When rhombohedral GaTe (R-3m) is calculated with r²SCAN+rVV10 shifted to the HSE06 gap, the refractive index n (λ → ∞) is 2.99, the ε_inf is 8.95, the n at 589 nm is 3.40, the birefringence in the long-wavelength limit is 0.083, the birefringence (λ = 589 nm) is 0.071 and the photon energy at which the direct absorption coefficient reaches 1 μm⁻¹ is 1.76 eV. When GaTe (C2/m) is measured, the electronic permittivity is 6.2.
We ran r²SCAN shifted to the HSE06 gap on K3Cu2O4 (Cmcm) and found that its refractive index n (λ → ∞) is 1.90, its ε_inf is 3.60, its n at 589 nm is 2.09, its birefringence in the long-wavelength limit is 0.403, its birefringence (λ = 589 nm) is 0.759 and its photon energy at which the direct absorption coefficient reaches 1 μm⁻¹ is 2.19 eV.
When tetragonal Cr2AgYO8 (I-4) is calculated with r²SCAN shifted to the HSE06 gap, the refractive index n (λ → ∞) is 2.46, the ε_inf is 6.08, the n at 589 nm is 2.71, the birefringence in the long-wavelength limit is 0.120, the birefringence (λ = 589 nm) is 0.172 and the photon energy at which the direct absorption coefficient reaches 1 μm⁻¹ is 2.67 eV.
When AgGe2BO6 (C2/c) is calculated with r²SCAN shifted to the HSE06 gap, the refractive index n (λ → ∞) is 1.74, the ε_inf is 3.02, the n at 589 nm is 1.76, the birefringence in the long-wavelength limit is 0.034, the birefringence (λ = 589 nm) is 0.034 and the Vd is 45.
When LiHgCl3 (Cmc21) is calculated with r²SCAN+rVV10 shifted to the HSE06 gap, the refractive index n (λ → ∞) is 1.89, the ε_inf is 3.55, the n at 589 nm is 1.94, the birefringence in the long-wavelength limit is 0.028, the birefringence (λ = 589 nm) is 0.028 and the Vd is 22.
When rhombohedral PaCaCl6 (R-3) is calculated with r²SCAN+rVV10 shifted to the HSE06 gap, the refractive index n (λ → ∞) is 1.72, the ε_inf is 2.97, the n at 589 nm is 1.75, the birefringence in the long-wavelength limit is 0.000, the birefringence (λ = 589 nm) is 0.001 and the Vd is 44.
When BaYBS4 (P21/m) is calculated with r²SCAN shifted to the HSE06 gap, the refractive index n (λ → ∞) is 2.33, the ε_inf is 5.44, the n at 589 nm is 2.43, the birefringence in the long-wavelength limit is 0.058, the birefringence (λ = 589 nm) is 0.068 and the Vd is 18.
We ran r²SCAN shifted to the HSE06 gap + SOC on Rb2LiYAt6 (Fm-3m) and found that its refractive index n (λ → ∞) is 2.12, its ε_inf is 4.50, its n at 589 nm is 2.29, its Vd is 6.9, its photon energy at which the direct absorption coefficient reaches 1 μm⁻¹ is 2.87 eV and its calculated absorption onset energy minus bandgap is 0.07 eV.